Simulation summary

crystal	symmetry	system	functional	remark	result
In2GaSb3	No. 156	+4.5% biaxial strain in the (10-10) plane	DFT (LDA)	-	density of states within about 0.2 eV of the Fermi energy 0.066 states/eV per atom
BaFe2PAs	No. 107	-	MS2	-	density of states within about 0.2 eV of the Fermi energy 0.568 states/eV per atom
Pb2NbZrO6	P4/mmm	-	rSCAN	-	density of states within about 0.2 eV of the Fermi energy 0.365 states/eV per atom
MnCo4Ni3	No. 115	-1% uniaxial strain along [001]	DFT (PBEsol)	-	density of states within about 0.2 eV of the Fermi energy 1.092 states/eV per atom; spin polarisation of the electronic states near the Fermi level -42.01 %; highest spin moment of any atom 2.912 Bohr magnetons
Ag3Hg3Sn2	No. 25	-	DFT (r2SCAN)	-	density of states within about 0.2 eV of the Fermi energy 0.388 states/eV per atom
ordered Sn0.125Ge0.25Si0.625	No. 156	-1.6% biaxial strain in the (0001) plane	revTPSS	-	density of states within about 0.2 eV of the Fermi energy 0.147 states/eV per atom; E(ε) − E(0) 10.89 meV per atom; average in-plane stress (σ_xx + σ_yy)/2 (tensile > 0) -3.033 GPa
PdAg2Cu3Sn2	No. 6	-1.6% uniaxial strain along [100]	TPSS	-	density of states within about 0.2 eV of the Fermi energy 0.319 states/eV per atom
AuScNI	R3m	on the lattice of AuGaNI	DFT (LDA)	doubtful: it relaxed to a cell whose proportions differ from the given one's by over 8%	density of states within about 0.2 eV of the Fermi energy 0.716 states/eV per atom; average Fermi velocity 3.465 10⁵ m/s
HfVS4	-	sheet	DFT (PBEsol)	-	density of states within about 0.2 eV of the Fermi energy 0.469 states/eV per atom; spin polarisation of the electronic states near the Fermi level 80.33 %; highest spin moment of any atom 0.962 Bohr magnetons
α-WC	-	-1.5% biaxial strain in the (0001) plane	DFT (r2SCAN)	-	density of states within about 0.2 eV of the Fermi energy 0.123 states/eV per atom; E(ε) − E(0) 14.17 meV per atom; average in-plane stress (σ_xx + σ_yy)/2 (tensile > 0) -14.76 GPa
VFe2Al	Fm-3m	-	WC	doubtful	density of states within about 0.2 eV of the Fermi energy 0.089 states/eV per atom
ZrNi4Zn	F-43m	+1.6% uniaxial strain along [001], other dimensions held	DFT (LDA)	-	density of states within about 0.2 eV of the Fermi energy 0.593 states/eV per atom; E(ε) − E(0) 3.048 meV per atom; σ_uniaxial (tensile > 0) 4.735 GPa
Pt3Ni3GeSi2	I-4m2	+0.75% biaxial strain in the (001) plane	DFT (PBEsol)	-	density of states within about 0.2 eV of the Fermi energy 0.345 states/eV per atom; E(ε) − E(0) 1.343 meV per atom; average in-plane stress (σ_xx + σ_yy)/2 (tensile > 0) 1.762 GPa
B31 RhGe	-	+2.4% uniaxial strain along [100]	DFT (PBE)	-	density of states within about 0.2 eV of the Fermi energy 0.461 states/eV per atom
Sn2CSi5	P-42m	-	DFT (r2SCAN)	-	density of states within about 0.2 eV of the Fermi energy 0.185 states/eV per atom
HfTaC2	R-3m	-	revPBE	-	density of states within about 0.2 eV of the Fermi energy 0.282 states/eV per atom; average Fermi velocity 7.392 10⁵ m/s
AgSnF6	P-1	-3% biaxial strain in the (001) plane	DFT (PBEsol)	-	density of states within about 0.2 eV of the Fermi energy 0.701 states/eV per atom; E(ε) − E(0) 3.539 meV per atom; average in-plane stress (σ_xx + σ_yy)/2 (tensile > 0) -1.494 GPa
BaSrHfNbO6	No. 47	-	PBEsol+U	-	density of states within about 0.2 eV of the Fermi energy 0.272 states/eV per atom
Fe3CoTe4	No. 115	-3% biaxial strain in the (001) plane	revTPSS	-	density of states within about 0.2 eV of the Fermi energy 0.777 states/eV per atom; spin polarisation of the electronic states near the Fermi level -1.70 %; highest spin moment of any atom 2.096 Bohr magnetons
ordered TiSi0.5Ge0.5	No. 187	-2.4% biaxial strain in the (0001) plane	optB88-vdW	doubtful	density of states within about 0.2 eV of the Fermi energy 0.503 states/eV per atom
MoZn3	No. 221	-	rev-vdW-DF2	-	density of states within about 0.2 eV of the Fermi energy 0.252 states/eV per atom; isotropic shear modulus μ (Hill approximation) 77.94 GPa; isotropic Young's modulus in the Voigt–Reuss–Hill (VRH) scheme 197.9 GPa; C11 218.5 GPa; C12 105.6 GPa; C44 96.78 GPa
TiAl	No. 164	-	DFT (PBEsol)	-	density of states within about 0.2 eV of the Fermi energy 0.746 states/eV per atom; average Fermi velocity 3.782 10⁵ m/s; isotropically averaged Drude plasma energy 4.384 eV; intraband plasma energy for polarisation parallel to the basal plane 5.046 eV; Drude plasma energy ħω_p along the c axis 2.598 eV; directionally averaged resistivity–mean free path product 10.98 10⁻¹⁶ Ω m²
NbSnTe4	No. 156	-	rVV10	-	density of states within about 0.2 eV of the Fermi energy 0.872 states/eV per atom
SrZn2Si2	Imm2	-	DFT (PBE)	-	density of states within about 0.2 eV of the Fermi energy 0.247 states/eV per atom
Fe2Co2PdNi3	No. 25	-	DFT (PBEsol)	-	density of states within about 0.2 eV of the Fermi energy 0.754 states/eV per atom; spin polarisation of the electronic states near the Fermi level -57.32 %; highest spin moment of any atom 2.912 Bohr magnetons
TiMg	P-6m2	-	DFT (PBEsol)	-	density of states within about 0.2 eV of the Fermi energy 1.072 states/eV per atom; average Fermi velocity 2.639 10⁵ m/s; E − E(CuPt-type) 23.73 meV per atom
ZnPbPSb	No. 24	-	DFT (PBEsol)	doubtful	density of states within about 0.2 eV of the Fermi energy 0.128 states/eV per atom
Ta3Al5	No. 47	-	optB86b-vdW	-	density of states within about 0.2 eV of the Fermi energy 0.506 states/eV per atom
TiTa	No. 65	-	DFT (PBE)	-	density of states within about 0.2 eV of the Fermi energy 1.821 states/eV per atom; average Fermi velocity 3.463 10⁵ m/s
Zr3MoSi4	No. 6	-	DFT (PBE)	-	density of states within about 0.2 eV of the Fermi energy 0.575 states/eV per atom
Ti5C2N3	R-3m	-	DFT (PBEsol)	-	density of states within about 0.2 eV of the Fermi energy 0.318 states/eV per atom
AlCo2Ni	P21/m	-	DFT (r2SCAN)	-	density of states within about 0.2 eV of the Fermi energy 0.633 states/eV per atom; spin polarisation of the electronic states near the Fermi level -42.33 %; highest spin moment of any atom 1.680 Bohr magnetons